Simulation summary

* Au1 B8 Fe8 (space group Pmmn, no. 59): r²SCAN calculated band gap 0.00 eV
* In3Ga8CmF36 (space group P321): HSE calculated band gap 5.17 eV
* Cu3 Ti1 (space group P6$_{3}$/mmc, no. 194): r²SCAN calculated band gap 0.00 eV
* S1 Se1 (space group P3$_{2}$21, no. 154): G0W0 with spin-orbit coupling calculated band gap 2.98 eV